## reaction Ru(cymene)(tmm)* → Ru(cymene)* + tmm* on Ru(0001) precovered with 10.1 H per nm², 1.59 nm² cell, cymene: p-cymene, tmm: trimethylenemethane
optB88-vdW//rev-vdW-DF2 results
remark: the same calculation in rev-vdW-DF2 missed its lab check on clean surfaces' barriers; the search may have missed a lower arrangement of the layer; the path may rise further; only an estimate, as no saddle converged
forward barrier Ea,fwd, referenced to the adsorbed reactant: 0.17 eV

## decomposition of *CH3OH to *CH3 and *OH on CO-modified Rh(211) (CO coverage 9.4 nm⁻²), in-plane cell area 1.07 nm²
optB88-vdW//rev-vdW-DF2 results
remark: the same calculation in rev-vdW-DF2 missed its lab check on clean surfaces' barriers
forward barrier Ea,fwd, referenced to the adsorbed reactant: 2.01 eV
transition-state level on the energy profile, with the gas-phase reactant as zero: 1.27 eV
difference in gas-referenced transition-state energy between the covered and clean surfaces (covered − clean): 0.79 eV

## reaction Ir(MeCp)* → Ir(cyclo[C(CH2)CHCHCHCH])* + H* on Ir(100)
rev-vdW-DF2 results
remark: this method missed its lab check; the barrier may be too low, as DFT didn't follow the whole path
forward barrier Ea,fwd, referenced to the adsorbed reactant: 0.58 eV